Simulation summary

surface step RuCl₄* + Zn* → RuCl₃* + ZnCl* on an Ru(0001) slab carrying 15.7 preadsorbed Zn atoms per nm², 1.02 nm² cell / harmonic transition-state theory on optB88-vdW//rev-vdW-DF2 (remark: the same calculation in rev-vdW-DF2 missed its lab check on clean surfaces' barriers; the path's real top is probably higher; the barrier may be too low, as DFT didn't follow the whole path; only an estimate, as no saddle converged; may be too fast, as any rise to the separated fragments isn't counted) / log10 of the forward rate constant in s⁻¹ at 200 °C, per site at unit coverages: 9.9 / log10 of the forward rate constant in s⁻¹ at 300 °C, per site at unit coverages: 10.4 / log10 of the forward rate constant in s⁻¹ at 400 °C, per site at unit coverages: 10.8
the reaction PtF6* → PtF5* + F* on Si-terminated PtSi(011) (axes b < a < c) precovered with 2.5 H per nm², 1.58 nm² cell / harmonic transition-state theory on optB88-vdW//rev-vdW-DF2 (remark: the same calculation in rev-vdW-DF2 missed its lab check on clean surfaces' barriers; it may split as it lands; may be too fast, as any rise to the separated fragments isn't counted; further bonds break past the saddle) / base-10 logarithm of the forward reaction rate constant in s⁻¹ at 200 °C: 12.5 / base-10 logarithm of the forward reaction rate constant in s⁻¹ at 300 °C: 12.6 / base-10 logarithm of the forward reaction rate constant in s⁻¹ at 400 °C: 12.7
reaction Ni(acac)2* → Ni(CH3C(O)CHC(CH2)O)(acac)* + H* on Ni/Si-terminated NiSi(111) precovered with 7.8 Ni per nm², 1.54 nm² cell, acac: acetylacetonate / harmonic transition-state theory on RPBE//rev-vdW-DF2 (remark: may be too fast, as any rise to the separated fragments isn't counted) / base-10 logarithm of the forward reaction rate constant in s⁻¹ at 200 °C: 1.0 / base-10 logarithm of the forward reaction rate constant in s⁻¹ at 300 °C: 3.0 / base-10 logarithm of the forward reaction rate constant in s⁻¹ at 400 °C: 4.4 / log₁₀ of the surface reaction probability per collision from the gas phase at 300 °C: -15.0
CH₃O* → CH₃* + O* on η2-CuAl(001) (Al/Cu-terminated, axis convention b < c < a) / harmonic transition-state theory on optB88-vdW//rev-vdW-DF2 (remark: the same calculation in rev-vdW-DF2 missed its lab check on barriers) / base-10 logarithm of the forward reaction rate constant in s⁻¹ at 200 °C: -0.3 / base-10 logarithm of the forward reaction rate constant in s⁻¹ at 300 °C: 2.4 / base-10 logarithm of the forward reaction rate constant in s⁻¹ at 400 °C: 4.2 / lg(k_rev/s⁻¹) at 300 °C, site-normalised, unit coverages: -7.7
reaction SiH₃N(CH₃)₂* → SiH₂N(CH₃)₂* + H* on Si-terminated NbSi₂(10-12) precovered with 3.9 CH₃O per nm², 1.53 nm² cell / harmonic transition-state theory on rev-vdW-DF2 (remark: this method missed its lab check on clean surfaces' barriers; an adsorbed state may be short-lived; the layer rearranges into a higher form than its reference, and a lower one may exist; may be too fast, as any rise to the separated fragments isn't counted) / base-10 logarithm of the forward reaction rate constant in s⁻¹ at 200 °C: 12.2 / base-10 logarithm of the forward reaction rate constant in s⁻¹ at 300 °C: 12.3 / base-10 logarithm of the forward reaction rate constant in s⁻¹ at 400 °C: 12.5
the reaction H2O* → OH* + H* on Rh(211) precovered with 1.7 hfac per nm², 1.78 nm² cell, hfac: hexafluoroacetylacetonate / harmonic transition-state theory on rev-vdW-DF2 (remark: this method missed its lab check on clean surfaces' barriers; the layer rearranges into a lower form than its reference; the layer has a lower arrangement that the search missed; counts from the reactant's rearranged layer; the search may have missed a lower arrangement of the layer) / base-10 logarithm of the forward reaction rate constant in s⁻¹ at 200 °C: 3.5 / base-10 logarithm of the forward reaction rate constant in s⁻¹ at 300 °C: 5.2 / base-10 logarithm of the forward reaction rate constant in s⁻¹ at 400 °C: 6.4
Ru(CH₃CH(CH₂)CH₃)Cl₃(ad) + H(ad) → RuCl₃(ad) + CH₃CH(CH₃)CH₃(ad) (RuAl(110) slab, Al/Ru termination) / harmonic transition-state theory on optB88-vdW//rev-vdW-DF2 (remark: the same calculation in rev-vdW-DF2 missed its lab check on barriers) / log10 of the forward rate constant in s⁻¹ at 200 °C, per site at unit coverages: 3.7 / log10 of the forward rate constant in s⁻¹ at 300 °C, per site at unit coverages: 5.5 / log10 of the forward rate constant in s⁻¹ at 400 °C, per site at unit coverages: 6.7 / lg(k_rev/s⁻¹) at 300 °C, site-normalised, unit coverages: 8.6
SiH₂Cl₂* → SiH₂Cl* + Cl* on Ni-precovered, Si-terminated NiSi₂(111) (15.6 Ni/nm²), 1.15 nm² cell / harmonic transition-state theory on RPBE//rev-vdW-DF2 (remark: an adsorbed state may be short-lived; it may split as it lands) / base-10 logarithm of the forward reaction rate constant in s⁻¹ at 200 °C: 8.3 / base-10 logarithm of the forward reaction rate constant in s⁻¹ at 300 °C: 9.0 / base-10 logarithm of the forward reaction rate constant in s⁻¹ at 400 °C: 9.5
the reaction Al(C2H5)3* → Al(C2H5)2* + C2H5* on Al/Sc-terminated Al3Sc(111) precovered with 2.5 Me-amd per nm², 2.03 nm² cell, Me-amd: N,N'-dimethylacetamidinate / harmonic transition-state theory on r2SCAN+rVV10//rev-vdW-DF2 (remark: the same calculation in rev-vdW-DF2 missed its lab check on clean surfaces' barriers; the layer rearranges into a higher form than its reference, and a lower one may exist; may be too fast, as any rise to the separated fragments isn't counted) / base-10 logarithm of the forward reaction rate constant in s⁻¹ at 200 °C: 4.7 / base-10 logarithm of the forward reaction rate constant in s⁻¹ at 300 °C: 6.2 / base-10 logarithm of the forward reaction rate constant in s⁻¹ at 400 °C: 7.2 / common logarithm of the reaction probability per surface collision from the gas phase at 300 °C, layer blocking not included: -7.0
isomerization of the cyclic adsorbate cyclo[CCCHCCH(O)CH]* to ring-opened CHCCCHCCHO* on Ir(100) / harmonic transition-state theory on RPBE//rev-vdW-DF2 / base-10 logarithm of the forward reaction rate constant in s⁻¹ at 200 °C: 7.8 / base-10 logarithm of the forward reaction rate constant in s⁻¹ at 300 °C: 8.9 / base-10 logarithm of the forward reaction rate constant in s⁻¹ at 400 °C: 9.7 / log10(k_rev/s⁻¹) at 300 °C: -6.8
the reaction Ni(NO)* → Ni* + NO* on Al-terminated NiAl(100) / harmonic transition-state theory on RPBE//rev-vdW-DF2 / base-10 logarithm of the forward reaction rate constant in s⁻¹ at 200 °C: 1.9 / base-10 logarithm of the forward reaction rate constant in s⁻¹ at 300 °C: 3.7 / base-10 logarithm of the forward reaction rate constant in s⁻¹ at 400 °C: 5.1 / lg(k_rev/s⁻¹) at 300 °C, site-normalised, unit coverages: -3.4
the reaction AlH3(N(CH3)3)* → AlH3* + N(CH3)3* on Al-terminated Al3Ti(110) precovered with 10.0 Cl per nm², 1.4 nm² cell / harmonic transition-state theory on rev-vdW-DF2 (remark: this method missed its lab check on clean surfaces' barriers; the surface itself rearranges; an adsorbed state may be short-lived; it may split as it lands; the layer has a lower arrangement that the search missed; the barrier may be too high, as the path starts above the reactants' lowest state; the saddle has no imaginary mode on a rigid slab; the layer rearranges into a higher form than its reference, and a lower one may exist; may include a further rebuilding of the surface; may be too fast, as any rise to the separated fragments isn't counted) / base-10 logarithm of the forward reaction rate constant in s⁻¹ at 200 °C: -7.4 / base-10 logarithm of the forward reaction rate constant in s⁻¹ at 300 °C: -3.7 / base-10 logarithm of the forward reaction rate constant in s⁻¹ at 400 °C: -1.1
the reaction Al(CH3CH(CH2)CH3)3* → Al(CH3CH(CH2)CH3)2* + CH3CH(CH2)CH3* on Al-terminated θ-CuAl2(001) / harmonic transition-state theory on rev-vdW-DF2 (remark: this method missed its lab check on barriers; no saddle, as the path falls straight to the products) / base-10 logarithm of the forward reaction rate constant in s⁻¹ at 200 °C: 9.6 / base-10 logarithm of the forward reaction rate constant in s⁻¹ at 300 °C: 10.0 / base-10 logarithm of the forward reaction rate constant in s⁻¹ at 400 °C: 10.3 / lg(k_rev/s⁻¹) at 300 °C, site-normalised, unit coverages: 6.9
RhF₆(ads) → RhF₅(ads) + F(ads) on RhSi(011) (MnP structure, b < a < c), Si termination, Si precoverage 12.6 nm⁻², 1.58 nm² cell / harmonic transition-state theory on optB88-vdW//rev-vdW-DF2 (remark: the same calculation in rev-vdW-DF2 missed its lab check on clean surfaces' barriers; the surface itself rearranges; the layer rearranges into a higher form than its reference, and a lower one may exist; an adsorbed state may be short-lived; it may split as it lands; the search may have missed a lower arrangement of the layer; no saddle was found on the path; may be too fast, as any rise to the separated fragments isn't counted; further bonds break past the saddle) / base-10 logarithm of the forward reaction rate constant in s⁻¹ at 200 °C: 13.0 / base-10 logarithm of the forward reaction rate constant in s⁻¹ at 300 °C: 13.1 / base-10 logarithm of the forward reaction rate constant in s⁻¹ at 400 °C: 13.1
SiCl₄* dissociation to SiCl₃* + Cl* on the (112) face of Si-terminated tetragonal MoSi₂ carrying 2.4 (CH₃)₃CN per nm², 1.65 nm² cell / harmonic transition-state theory on r2SCAN+rVV10//rev-vdW-DF2 (remark: the same calculation in rev-vdW-DF2 missed its lab check on clean surfaces' barriers; the barrier may be too high, as the path starts above the reactants' lowest state; the surface itself rearranges; the layer rearranges into a higher form than its reference, and a lower one may exist; the barrier may be too low, as DFT didn't follow the whole path; may be too fast, as any rise to the separated fragments isn't counted) / base-10 logarithm of the forward reaction rate constant in s⁻¹ at 200 °C: -6.4 / base-10 logarithm of the forward reaction rate constant in s⁻¹ at 300 °C: -2.9 / base-10 logarithm of the forward reaction rate constant in s⁻¹ at 400 °C: -0.5 / common logarithm of the reaction probability per surface collision from the gas phase at 300 °C, layer blocking not included: -15.5
CCHCH₂CHCCHCH₂CO* + O* -> CCHCH₂CHCCHCHCO* + OH* on Pt (111) / harmonic transition-state theory on RPBE//rev-vdW-DF2 / log10 of the forward rate constant in s⁻¹ at 200 °C, per site at unit coverages: 1.5 / log10 of the forward rate constant in s⁻¹ at 300 °C, per site at unit coverages: 3.6 / log10 of the forward rate constant in s⁻¹ at 400 °C, per site at unit coverages: 5.0 / lg(k_rev/s⁻¹) at 300 °C, site-normalised, unit coverages: 2.1